W2MoSi6 in C2/m, -1% equibiaxial strain in (001); DFT (PBEsol) (remark: doubtful: the average over energy may be far from the value at the Fermi level itself, and can even change the other way); density of states within about 0.2 eV of the Fermi level: 0.089 states/eV per atom
C49 TiSi2 in Cmcm, +1% biaxial strain in the (010) plane; DFT (PBE); density of states within about 0.2 eV of the Fermi level: 0.279 states/eV per atom; energy relative to the unstrained cell: 2.876 meV/atom; mean in-plane stress, positive in tension: 3.280 GPa